Calculated properties

## diamond cubic elemental silicon (space group Fd-3m), complex of a substitutional Au dopant and an interstitial H atom, charge -1, spin 1/2, about C1 symmetry, nucleus: Si with 3 Si at 2.32 to 2.34 Å, 1 H at 2.40 Å and 1 Au at 2.41 Å, 4.08 Å from the atom with the most spin
HSE results
remark: rough, as it's sensitive to the k-mesh; the isotropic part lacks core polarization
isotropic ²⁹Si hyperfine coupling a: 26.2 MHz
axial ²⁹Si hyperfine coupling b (A∥ = a + 2b): 1.43 MHz